Formula, Symmetry, System, Functional, Theoretical band gap [eV]
ordered LiTa0.5Nb0.5O3, "R-3, #148", at 2 GPa, HSE06@PBE, 4.86